DFT results

According to r2SCAN+SOC, a phosphorus dopant on a carbon site in a sheet of Nb₂CSe₂ (1 in 9) (remark: doubtful: it includes the strain energy of another functional's geometry) has an energy of substitution of 0.05 eV.
At the DFT-PBEsol level, a gallium dopant on a silicon site (site 5 of 5) in Ni₃PtSi₅ in P3m1, trigonal (1 in 20) shows an energy of substitution of 0.33 eV.
According to mTASK, ordered InP₀.₈Sb₀.₂ in Imm2, orthorhombic has an orientationally averaged effective hole mass (harmonic average) of 0.298 m_0.
At the TASK level, a sheet of Ge2SeTe in Pmc21 (2 layers) (remark: doubtful: the cells may differ in a second way, such as a distortion that only some of them made, so their differences needn't come from the stated change) shows a calculated energy band gap of 0.93 eV.
At the DFT (r2SCAN) level, Zr substituting for Bi in Ba2BiNbO6 in C2/c (1 in 4) shows a lattice parameter a of 8.500 angstrom, a unit cell dimension b of 8.586 angstrom, a lattice constant c of 8.483 angstrom, a ⟨d⟩ from the doped site to its 6 NNs of 2.140 angstrom and a ΔV_atom/V_atom of -1.782 %.
At the DFT (r2SCAN) level, a neutral Zn vacancy (site 1 of 3) in Zr4NbZn5 in P4/mmm (40-atom cell) shows an average DOS within approximately ±0.4 eV of the Fermi level of 0.644 states/eV per atom.
According to r2SCAN+SOC, an aluminum dopant on an indium site (site 2 of 2) in In₃AuTi₄ in P4/mmm, tetragonal (1 in 12) (remark: doubtful: it includes the strain energy of another functional's geometry) has an energy of substitution of -0.24 eV.
At the DFT-PBEsol level, the (100) surface of Al₄Ni₂CoIr in I4mm, tetragonal (10.0 Å film) shows a workfunction of 4.93 eV.
According to r2SCAN+D3(BJ)-ATM, the neutral platinum vacancy in Pt₃RhCa₂ in R3̄m, rhombohedral (24-atom cell) has an average DOS within approximately ±0.4 eV of the Fermi level of 0.480 states/eV per atom.
At the DFT-PBEsol level, an aluminum dopant on a titanium site in TiS in P6̄m2, hexagonal (1 in 18) shows an average DOS within approximately ±0.4 eV of the Fermi level of 0.365 states/eV per atom.
According to HSEsol, a neutral oxygen interstitial defect in TaCu₃S₃Te in R3m, rhombohedral (32-atom cell) has a calculated largest gap near E_F of 2.305 eV and a calculated energy gap between occupied and unoccupied states of 2.305 eV.
According to PET-MAD-S 1.6 (machine-learned potential), the (100) surface of SrHF in P4/nmm, tetragonal (14.3 Å film) has a surface energy per unit area of 0.64 J m⁻².
According to DFT (r2SCAN), a neutral arsenic antisite on the scandium site in ScYAs₂O₈ in I4̄m2, tetragonal (48-atom cell) has a calculated largest gap near E_F of 4.584 eV and a calculated energy gap between occupied and unoccupied states of 4.584 eV.
At the DFT (r2SCAN) level, Cd substituting for Ir in IrAl3 in P63/mmc (5.56% Cd) (remark: doubtful: the cells may differ in a second way, such as a distortion that only some of them made, so their differences needn't come from the stated change) shows an average DOS within approximately ±0.4 eV of the Fermi level of 0.161 states/eV per atom.
At the DFT (r2SCAN) level, a phosphorus dopant on a sulfur site in SnAu₂BaS₄ in I222, orthorhombic (1 in 16) shows a lattice parameter a of 6.628 angstrom, a unit cell dimension b of 7.702 angstrom, a lattice constant c of 8.292 angstrom, a ⟨d⟩ from the doped site to its 2 NNs of 2.392 angstrom and a ΔV_atom/V_atom of -1.301 %.
According to DFT-PBEsol, a neutral indium antisite on the yttrium site (next to 2 In, 3 Te and 10 Y) in In₃Y₁₀Te₃ in P6̄2m, hexagonal (32-atom cell, from the pure elements) has an E_f of 1.06 eV.